Calculated properties

Ta2Be (#140) / r²SCAN / nearest-neighbour spacing d(Be–Be): 2.45 angstrom / Ta–Be nearest-neighbor distance: 2.57 angstrom
Cs2RhBr5 (#107) / r²SCAN+rVV10 / energy separation ΔE to the next valence band: 0.00 eV
CaCd5Cl12 (#12) / r²SCAN+rVV10 / hole effective mass mh* at 3° from [001]: 5.3 m0 / effective mass of holes at 3° to the bc-plane normal: 6.9 m0 / mh* along b: 7.3 m0
Cu2AlSeS2 (#9) / r²SCAN / DOS at EF: 0.54 per eV per atom